First-principles data

Within DFT-HSE06, the Pd₃In (101̄0) surface (P6₃/mmc, No. 194) (film thickness 9.8 Å) (remark: doubtful) is found to have an electronic density of states near the Fermi level (within about 0.2 eV) of 0.268 states/eV per atom. Within OFR2, neutral Si_Ni in ScRuNiSi₂ (I4̄m2, No. 119) (25-atom cell, chemical potentials of the pure elements) (remark: doubtful: it includes the strain energy of another functional's geometry) is found to have an E_form of 1.50 eV.